Within r²SCAN, La$_{2}$Ir$_{3}$Si$_{5}$ [Ibam] is found to have a cell volume per atom of 17.6 Å^3/atom.

C$_{8}$H$_{12}$Br$_{4}$CuN$_{6}$ [P2$_{1}$/c] was studied in r2SCAN+rVV10, where its cell volume per atom equals 11.5 Å^3/atom.

Within r²SCAN, ScNiIr$_{2}$B [P4/mmm] is found to have a cell volume per atom of 13.2 Å^3/atom.

Within r2SCAN+U, NiCo$_{3}$O$_{8}$ [Cmc2$_{1}$] is found to have a cell volume per atom of 9.4 Å^3/atom.